{"formula": "ZnCu₄Rh", "sg": "C2/m", "xc": "DFT-r2SCAN", "ρλ along the worst axis [×10⁻¹⁶ Ω m²]": 14.1}
{"formula": "La4Sb3Se", "sg": "P2/c", "xc": "r2SCAN+rVV10", "ρλ along the worst axis [×10⁻¹⁶ Ω m²]": 36.6}
{"formula": "Zr6Al2P", "sg": "P-62m", "xc": "DFT-r2SCAN", "ρλ along the worst axis [×10⁻¹⁶ Ω m²]": 32.0}
{"formula": "Co₄Fe₃", "sg": "R3̄m", "xc": "DFT-r2SCAN", "ρλ along the worst axis [×10⁻¹⁶ Ω m²]": 10.2, "transport spin polarization Pt [%]": 71}
{"formula": "Bi₃Au₂", "sg": "C2/c", "xc": "r2SCAN+rVV10", "ρλ along the worst axis [×10⁻¹⁶ Ω m²]": 20.2}
{"formula": "YTaPt6", "sg": "P4/mmm", "xc": "DFT-r2SCAN", "ρλ along the worst axis [×10⁻¹⁶ Ω m²]": 75.7}
{"formula": "Au₃AgY", "sg": "P2₁/m", "xc": "DFT-r2SCAN", "ρλ along the worst axis [×10⁻¹⁶ Ω m²]": 20.5}
{"formula": "BaCo2SbF8", "sg": "P-1", "xc": "r2SCAN+U", "ρλ along the worst axis [×10⁻¹⁶ Ω m²]": 994, "transport spin polarization Pt [%]": -100}
{"formula": "Y₆Si₂SbSe₃", "sg": "C2/m", "xc": "r2SCAN+rVV10", "ρλ along the worst axis [×10⁻¹⁶ Ω m²]": 48.8}
{"formula": "MoSi2-type Ti2Pd", "sg": "I4/mmm", "xc": "DFT-r2SCAN", "ρλ along the worst axis [×10⁻¹⁶ Ω m²]": 14.3}
{"formula": "Sc7C5", "sg": "C2/m", "xc": "DFT-r2SCAN", "ρλ along the worst axis [×10⁻¹⁶ Ω m²]": 53.0}
{"formula": "In₃AgMg₂", "sg": "Pmm2", "xc": "DFT-r2SCAN", "ρλ along the worst axis [×10⁻¹⁶ Ω m²]": 12.0}
{"formula": "AlZnAg₂Se₄", "sg": "I4̄", "xc": "r2SCAN+rVV10", "ρλ along the worst axis [×10⁻¹⁶ Ω m²]": 36.6}
{"formula": "Al₄Ta₂C₅", "sg": "R3̄m", "xc": "DFT-r2SCAN", "ρλ along the worst axis [×10⁻¹⁶ Ω m²]": 197}
{"formula": "Ti4FeRu3", "sg": "Pmmm", "xc": "DFT-r2SCAN", "ρλ along the worst axis [×10⁻¹⁶ Ω m²]": 30.9}
{"formula": "Co₆Mn₅Mo", "sg": "Immm", "xc": "DFT-r2SCAN", "ρλ along the worst axis [×10⁻¹⁶ Ω m²]": 18.8, "transport spin polarization Pt [%]": 62}
{"formula": "Au₄Sc₃", "sg": "I4/mmm", "xc": "DFT-r2SCAN", "ρλ along the worst axis [×10⁻¹⁶ Ω m²]": 31.8}
{"formula": "Fe₁₃Si₃", "sg": "Amm2", "xc": "DFT-r2SCAN", "ρλ along the worst axis [×10⁻¹⁶ Ω m²]": 18.4, "transport spin polarization Pt [%]": 78}
{"formula": "Al₂Cu₄Sr", "sg": "I4/mcm", "xc": "DFT-r2SCAN", "ρλ along the worst axis [×10⁻¹⁶ Ω m²]": 16.8}
{"formula": "GaNi₆La₂Si", "sg": "C2/m", "xc": "DFT-r2SCAN", "ρλ along the worst axis [×10⁻¹⁶ Ω m²]": 21.8}
{"formula": "CuPtMg₄", "sg": "I422", "xc": "DFT-r2SCAN", "ρλ along the worst axis [×10⁻¹⁶ Ω m²]": 17.0}
{"formula": "V2PtC", "sg": "P63/mmc", "xc": "DFT-r2SCAN", "ρλ along the worst axis [×10⁻¹⁶ Ω m²]": 20.3}
{"formula": "Ga₂TaTi₃N₂", "sg": "P3m1", "xc": "DFT-r2SCAN", "ρλ along the worst axis [×10⁻¹⁶ Ω m²]": 30.2}
{"formula": "CoWP", "sg": "P2₁/m", "xc": "DFT-r2SCAN", "ρλ along the worst axis [×10⁻¹⁶ Ω m²]": 49.2}
{"formula": "AlMg", "sg": "Pmma", "xc": "DFT-r2SCAN", "ρλ along the worst axis [×10⁻¹⁶ Ω m²]": 9.47}
{"formula": "Cu₁₃As₂", "sg": "P1̄", "xc": "DFT-r2SCAN", "ρλ along the worst axis [×10⁻¹⁶ Ω m²]": 15.7}
{"formula": "CaB₂C₂", "sg": "P4/mbm", "xc": "DFT-r2SCAN", "ρλ along the worst axis [×10⁻¹⁶ Ω m²]": 46.2}
{"formula": "Al₁₃Au₉Y₄", "sg": "P6̄m2", "xc": "DFT-r2SCAN", "ρλ along the worst axis [×10⁻¹⁶ Ω m²]": 29.5}
{"formula": "SnPtRh₆", "sg": "C2/m", "xc": "DFT-r2SCAN", "ρλ along the worst axis [×10⁻¹⁶ Ω m²]": 10.8, "transport spin polarization Pt [%]": 7}
{"formula": "Cu₂Pd₂Ni", "sg": "C2/m", "xc": "DFT-r2SCAN", "ρλ along the worst axis [×10⁻¹⁶ Ω m²]": 13.4, "transport spin polarization Pt [%]": 46}
{"formula": "Pt₆Ni₂Co", "sg": "Fmmm", "xc": "DFT-r2SCAN", "ρλ along the worst axis [×10⁻¹⁶ Ω m²]": 9.11, "transport spin polarization Pt [%]": 35}
{"formula": "Sc4AlC2Bi", "sg": "P-6m2", "xc": "DFT-r2SCAN", "ρλ along the worst axis [×10⁻¹⁶ Ω m²]": 341}